Computed values

According to r2SCAN, monoclinic Cs2NaInI4 (cesium sodium indium iodide) in #10 (remark: without LO-TO splitting) has a highest-frequency Γ mode without LO–TO splitting of 105 1/cm. According to PBEsol, cubic intermetallic ZrCuIn in #216 (remark: without LO-TO splitting) has a highest-frequency Γ mode without LO–TO splitting of 217 1/cm. At the Stillinger-Weber (force field) level, trigonal Cd4Zn2SSe5 in #156 (remark: without LO-TO splitting) shows a highest-frequency Γ mode without LO–TO splitting of 416 1/cm. According to PBEsol, cubic Ba3AsCl3 in #221 (remark: without LO-TO splitting) has a highest-frequency Γ mode without LO–TO splitting of 133 1/cm. According to HSE06, orthorhombic RbPtH2 (rubidium platinum hydride) in #63 (remark: without LO-TO splitting) has a highest-frequency Γ mode without LO–TO splitting of 1628 1/cm. According to MACE-MPA-0 (machine-learned potential), hexagonal intermetallic ScZrZn6 in #187 (remark: without LO-TO splitting) has a highest-frequency Γ mode without LO–TO splitting of 194 1/cm. According to PET-MAD-S 1.6 (machine-learned potential), rhombohedral BeZn4S4Te in #160 (under uniaxial strain of -3.6% in the [11-20] direction, other dimensions fixed) (remark: without LO-TO splitting) has a highest-frequency Γ mode without LO–TO splitting of 625 1/cm. At the EAM (force field) level, tetragonal intermetallic Ta5Fe in #123 (+1.2% equibiaxial strain in (100)) (remark: without LO-TO splitting) shows a highest-frequency Γ mode without LO–TO splitting of 200 1/cm. At the PBEsol level, SrCa3Te2S2 in Cmmm (+1.5% biaxial strain in the (001) plane, other dimensions held) (remark: without LO-TO splitting) shows a highest-frequency Γ mode without LO–TO splitting of 255 1/cm. At the HSE06 level, tetragonal SrCoRuGe2 (strontium cobalt ruthenium germanide) in #119 (remark: without LO-TO splitting) shows a highest-frequency Γ mode without LO–TO splitting of 316 1/cm. According to HSE06, orthorhombic Li2MgBr4 (lithium magnesium bromide) in #65 (remark: without LO-TO splitting) has a highest-frequency Γ mode without LO–TO splitting of 334 1/cm. According to PBEsol, rhombohedral Cd3Zn2S4Se in #160 (-1.5% axial strain in the [11-20] direction) (remark: without LO-TO splitting) has a highest-frequency Γ mode without LO–TO splitting of 331 1/cm. At the PBEsol level, monoclinic Mg5VO6 (magnesium vanadium oxide) in #12 (remark: without LO-TO splitting) shows a highest-frequency Γ mode without LO–TO splitting of 559 1/cm. At the Stillinger-Weber (force field) level, Zn2Cd2SSe2Te in Amm2 (remark: without LO-TO splitting) shows a highest-frequency Γ mode without LO–TO splitting of 403 1/cm. At the PBEsol level, tetragonal Cd2GeSiAs4 in #82 (at 3 GPa) (remark: without LO-TO splitting) shows a highest-frequency Γ mode without LO–TO splitting of 393 1/cm. According to MACE-MPA-0 (machine-learned potential), rhombohedral intermetallic La3FeBi in #160 (+2% equibiaxial strain in (0001)) (remark: without LO-TO splitting) has a highest-frequency Γ mode without LO–TO splitting of 97 1/cm. At the PBEsol level, orthorhombic TaTiMo2P4 (tantalum titanium molybdenum phosphide) in #38 (remark: without LO-TO splitting) shows a highest-frequency Γ mode without LO–TO splitting of 429 1/cm. At the optB86b-vdW level, monoclinic GeSH2 in #8 (remark: without LO-TO splitting) shows a highest-frequency Γ mode without LO–TO splitting of 4238 1/cm. According to r2SCAN, tetragonal Na2GeMoN4 in #82 (+1.6% axial strain in the [001] direction) (remark: without LO-TO splitting) has a highest-frequency Γ mode without LO–TO splitting of 973 1/cm. At the r2SCAN level, In2Al3P5 in I-4m2 (remark: without LO-TO splitting) shows a highest-frequency Γ mode without LO–TO splitting of 458 1/cm. At the CHGNet 0.3.0 (machine-learned potential) level, orthorhombic Co4AlIn2Ge (cobalt aluminum indium germanide) in #47 ((001) plane strained biaxially by +4.5%, remaining dimensions unchanged) (remark: without LO-TO splitting) shows a highest-frequency Γ mode without LO–TO splitting of 241 1/cm. At the PBEsol level, chalcopyrite ZnSiAs2 in I-42d (at 1.5 GPa) (remark: without LO-TO splitting) shows a highest-frequency Γ mode without LO–TO splitting of 398 1/cm. At the optB88-vdW level, cubic La2AgSi (lanthanum silver silicide) in #225 (remark: without LO-TO splitting) shows a highest-frequency Γ mode without LO–TO splitting of 184 1/cm. According to r2SCAN, rhombohedral ordered Ga0.2Al0.8N in #160 (remark: without LO-TO splitting) has a highest-frequency Γ mode without LO–TO splitting of 867 1/cm. At the PBEsol level, monoclinic Ba4PtP (barium platinum phosphide) in #10 (remark: without LO-TO splitting) shows a highest-frequency Γ mode without LO–TO splitting of 210 1/cm. At the PBEsol level, cubic Tl2VF6 (thallium vanadium fluoride) in #225 (under uniaxial strain of +1.6% in the [111] direction, other dimensions fixed) (remark: without LO-TO splitting) shows a highest-frequency Γ mode without LO–TO splitting of 579 1/cm. At the PBEsol level, orthorhombic Ba2SrO3 (barium strontium oxide) in #63 (at 4.5 GPa) (remark: without LO-TO splitting) shows a highest-frequency Γ mode without LO–TO splitting of 468 1/cm. According to PBEsol, GdRu2 in Fd-3m (on the lattice of GdFe2) (remark: without LO-TO splitting) has a highest-frequency Γ mode without LO–TO splitting of 364 1/cm. At the MACE-MPA-0 (machine-learned potential) level, tetragonal intermetallic CaPtSn in #129 (remark: without LO-TO splitting) shows a highest-frequency Γ mode without LO–TO splitting of 172 1/cm. According to r2SCAN, Sn7C in Pmm2 (+0.75% uniaxial strain along [001]) (remark: without LO-TO splitting) has a highest-frequency Γ mode without LO–TO splitting of 495 1/cm. At the PBEsol level, monoclinic CuCdGaS3 (copper cadmium gallium sulfide) in #8 (-1.5% equibiaxial strain in (001)) (remark: without LO-TO splitting) shows a highest-frequency Γ mode without LO–TO splitting of 370 1/cm. According to PBEsol, CdSnO3 in P21/m (-2.25% uniaxial strain along [010], other dimensions held) (remark: without LO-TO splitting) has a highest-frequency Γ mode without LO–TO splitting of 668 1/cm.